DFT results

Task: estimate the r²SCAN+rVV10 result for GaZrCl in P4/nmm.
Answer: ρ_calc 5.66 g/cm^3, energy of cohesion 4.50 eV atom⁻¹ and DOS at the Fermi level 0.293 per eV per atom

Q: What does r²SCAN+rVV10 give for RuSi₄P₄ in P1, triclinic?
A: The ρ_calc is 3.72 g/cm^3, the E_hull (compound itself excluded from the hull) is -85 meV per atom and the energy of cohesion is 4.88 eV atom⁻¹.

Q: What does r²SCAN+rVV10 give for ilmenite-type TlSbO3 in R-3?
A: The ρ_calc is 7.21 g/cm^3, the E_hull (compound itself excluded from the hull) is -82 meV per atom and the energy of cohesion is 4.17 eV atom⁻¹.

Q: What does r2SCAN give for InCu₄Mg in F-43m, cubic?
A: The ρ_calc is 7.68 g/cm^3, the E_hull (compound itself excluded from the hull) is -26 meV per atom, the energy of cohesion is 3.41 eV atom⁻¹ and the DOS at the Fermi level is 0.42 per eV per atom.

Task: estimate the HSE06+D3 result for Tl₂S in P-3m1, trigonal.
Answer: ρ_calc 8.43 g/cm^3 and E_hull (compound itself excluded from the hull) 18 meV per atom
Experimentally, Tl2S (carlinite, R-3) has a density of 8.39 g/cm³ (single crystal).

Task: estimate the r²SCAN+rVV10 result for Bi₃ThLa₂ in I4/mmm, tetragonal.
Answer: ρ_calc 8.92 g/cm^3, energy of cohesion 4.89 eV atom⁻¹ and DOS at the Fermi level 0.39 per eV per atom

Task: estimate the r2SCAN result for GaSrSiH in P3m1, trigonal.
Answer: ρ_calc 4.13 g/cm^3, E_hull (compound itself excluded from the hull) -18 meV per atom and energy of cohesion 3.42 eV atom⁻¹

Q: What does r2SCAN give for A15 Nb3Si in Pm-3n?
A: The ρ_calc is 7.69 g/cm^3, the E_hull (compound itself excluded from the hull) is 85 meV per atom, the energy of cohesion is 6.40 eV atom⁻¹ and the DOS at the Fermi level is 1.30 per eV per atom.
Experiment gives Nb3Si (Ni3P type) a density of 7.3 g/cm³.

Task: estimate the r²SCAN+rVV10 result for Rh₂RbAs₂ in I4/mmm, tetragonal.
Answer: ρ_calc 6.63 g/cm^3, energy of cohesion 4.41 eV atom⁻¹ and DOS at the Fermi level 0.29 per eV per atom

Q: What does r²SCAN+rVV10 give for Cs₂HF₂I in P4/mbm, tetragonal?
A: The ρ_calc is 4.42 g/cm^3, the E_hull (compound itself excluded from the hull) is 4 meV per atom and the energy of cohesion is 3.42 eV atom⁻¹.

Task: estimate the r²SCAN+rVV10 result for SrRaNa₂As₂ in P4/nmm, tetragonal.
Answer: ρ_calc 4.81 g/cm^3, E_hull (compound itself excluded from the hull) 32 meV per atom and energy of cohesion 2.99 eV atom⁻¹

Q: What does r2SCAN give for IrSnSb in F-43m?
A: The ρ_calc is 10.96 g/cm^3, the E_hull (compound itself excluded from the hull) is 136 meV per atom, the energy of cohesion is 4.54 eV atom⁻¹ and the DOS at the Fermi level is 0.45 per eV per atom.

Q: What does PBE give for La3Bi in Pm-3m?
A: The ρ_calc is 7.93 g/cm^3, the E_hull (compound itself excluded from the hull) is 45 meV per atom, the energy of cohesion is 4.33 eV atom⁻¹ and the DOS at the Fermi level is 1.34 per eV per atom.

Q: What does r2SCAN give for PtNbSi in Pnma, orthorhombic?
A: The ρ_calc is 11.52 g/cm^3, the E_hull (compound itself excluded from the hull) is -108 meV per atom, the energy of cohesion is 6.46 eV atom⁻¹ and the DOS at the Fermi level is 0.49 per eV per atom.

Q: What does r2SCAN give for RuMg₂H₆ in Fm-3m, cubic?
A: The ρ_calc is 3.59 g/cm^3, the E_hull (compound itself excluded from the hull) is -94 meV per atom and the energy of cohesion is 3.04 eV atom⁻¹.

Task: estimate the r2SCAN result for SnPtSc in P-62m, hexagonal.
Answer: ρ_calc 10.17 g/cm^3, E_hull (compound itself excluded from the hull) 36 meV per atom, energy of cohesion 5.39 eV atom⁻¹ and DOS at the Fermi level 0.32 per eV per atom

Q: What does r²SCAN+rVV10 give for Mg₂SiS₄ in Fd-3m, cubic?
A: The ρ_calc is 2.61 g/cm^3, the E_hull (compound itself excluded from the hull) is 130 meV per atom and the energy of cohesion is 4.17 eV atom⁻¹.

Task: estimate the r2SCAN result for Ru₃Ta₆Ca in P4/mmm, tetragonal (no spin).
Answer: ρ_calc 13.62 g/cm^3, energy of cohesion 7.11 eV atom⁻¹ and DOS at the Fermi level 0.531 per eV per atom

Task: estimate the r2SCAN result for Ag₂Pd₃S in P4₁32, cubic.
Answer: ρ_calc 9.75 g/cm^3, E_hull (compound itself excluded from the hull) -20 meV per atom, energy of cohesion 3.73 eV atom⁻¹ and DOS at the Fermi level 0.39 per eV per atom
When it is measured, the density is 9.9 g/cm³ (coldwellite, calculated from X-ray cell).

Task: estimate the r2SCAN result for ZnCuNi in Cmmm, orthorhombic.
Answer: ρ_calc 8.99 g/cm^3, E_hull (compound itself excluded from the hull) 25 meV per atom, energy of cohesion 3.48 eV atom⁻¹ and DOS at the Fermi level 0.32 per eV per atom

Task: estimate the r²SCAN+rVV10 result for AlAgGeSe₄ in I-4, tetragonal.
Answer: ρ_calc 5.00 g/cm^3 and energy of cohesion 3.66 eV atom⁻¹

Task: estimate the r2SCAN result for PaGeTe in P4/nmm.
Answer: ρ_calc 9.34 g/cm^3, E_hull (compound itself excluded from the hull) 71 meV per atom, energy of cohesion 4.95 eV atom⁻¹ and DOS at the Fermi level 0.85 per eV per atom

Task: estimate the r2SCAN result for Si₃As₂ in C2/m, monoclinic.
Answer: ρ_calc 3.42 g/cm^3, E_hull (compound itself excluded from the hull) 42 meV per atom and energy of cohesion 4.01 eV atom⁻¹

Q: What does r2SCAN give for LaOs2C2 in Fddd?
A: The ρ_calc is 12.53 g/cm^3, the energy of cohesion is 7.11 eV atom⁻¹ and the DOS at the Fermi level is 0.499 per eV per atom.